DFT results

a Si•(O₂Si) dangling bond near the Si(001)/SiO2 boundary in interface model 2 (0.9 Å into the amorphous SiO2 from interface 1) was studied in TASK (remark: one site in one model; one charge is only metastable; the defect moves or rebonds away from this site; a nearby site is lower; a lower state of another sort isn't counted; the same calculation in HSE06 missed its lab check), where its +1/0 CTL with respect to the VBM of Si equals 1.69 eV and its +1/-1 CTL with respect to the VBM of Si equals 1.45 eV.
Within HSE, an O vacancy near the interface of Hf0.5Zr0.5O2/SiO2 on Si(001) (4.7 Å into the amorphous Hf0.5Zr0.5O2 from interface 3, the second interface of SiO2 with Hf0.5Zr0.5O2, at a site bonded to 2 Hf + 1 Zr) (remark: one site in one model; a metastable level; the glass itself may hold the carrier; includes a wider rearrangement of the stack; not converged with the cell's size; this method missed its lab check) is found to have a +1/0 CTL with respect to the VBM of Si of 0.63 eV, an EC − Et (+1/0, Si) of 0.50 eV, a (+1/0) charge transition level above the VBM of amorphous Hf0.5Zr0.5O2 of 3.85 eV, an Ec − E(+1/0), amorphous Hf0.5Zr0.5O2 of 1.46 eV, a (+1/0) charge transition level above the VBM of amorphous SiO2 of 4.49 eV and an Ec − E(+1/0), amorphous SiO2 of 2.99 eV.
an O vacancy with added F near the Al2O3/Si(001) interface (0.2 Å into the amorphous Al2O3 from interface 1, the upper (001) face of Si against Al2O3) was studied in HSE (remark: one site in one model; this method missed its lab check), where its +1/-1 CTL with respect to the VBM of Si equals 0.73 eV.
H interstitial close to the Si(001)/Si4O5N2 interface (1.9 Å into the amorphous Si4O5N2 from interface 2, bonded to 1 N at charge +1, bonded to 1 Si at charge -1) was studied in TASK (remark: one site in one model; a metastable level in HSE06; its depth differs with its charge; the same calculation in HSE06 missed its lab check), where its 0/-1 CTL with respect to the VBM of Si equals 0.61 eV.
an O vacancy near the interfaces of HfO2 over SiO2 on Si(001) (1.6 Å into the amorphous HfO2 from interface 2, the first interface of SiO2 with HfO2, at a site bonded to 3 Hf) was studied in TASK (remark: one site in one model; one charge is only metastable; the glass itself may hold the carrier; the defect moves or rebonds away from this site; a lower structure may be missing; the same calculation in HSE06 missed its lab check), where its +2/+1 CTL with respect to the VBM of Si equals 1.32 eV and its +2/0 CTL with respect to the VBM of Si equals 1.32 eV.
Within HSE, a silicon vacancy (V_Si) in the vicinity of the Si(001)-Si3N4 interface (3.8 Å into the Si from interface 1) (remark: one site in one model; the defect moves or rebonds away from this site; includes a wider rearrangement of the stack; the carrier is trapped on other atoms nearby; this method missed its lab check) is found to have a 0/-1 CTL with respect to the VBM of Si of 0.65 eV and a -1/-2 CTL with respect to the VBM of Si of 0.97 eV.
Within r²SCAN, a Si dangling bond (backed by three Si, a centre of the Pb family) near the interface of Si(001)/Si2N2O interface (0.9 Å into the Si from interface 1) (remark: one site in one model; one charge is only metastable; the same calculation in HSE06 failed its lab check) is found to have a +1/0 CTL with respect to the VBM of Si of -0.09 eV and a 0/-1 CTL with respect to the VBM of Si of 0.86 eV.
Within HSE, an O vacancy near the interface of HfO2 on Si(001) (6.5 Å into the amorphous HfO2 from interface 1, the upper (001) face of Si against HfO2, at a site bonded to 3 Hf) (remark: one site in one model; one charge is only metastable; this method missed its lab check) is found to have a +1/0 CTL with respect to the VBM of Si of 1.37 eV, an EC − Et (+1/0, Si) of -0.24 eV, a (+1/0) charge transition level above the VBM of amorphous HfO2 of 3.76 eV and an Ec − E(+1/0), amorphous HfO2 of 1.80 eV.